When Ti on Ga's site with added H near the interface of amorphous Al2O3 on β-Ga2O3(-201) (depth 2.3 Å in β-Ga2O3 (from interface 1)) is calculated with HSE06 (remark: one site in one model; its depth differs with its charge; this method missed its lab check), the isotropic 47Ti hyperfine splitting constant of the atom bearing the most spin density, in the -1 charge state is 27.6 MHz.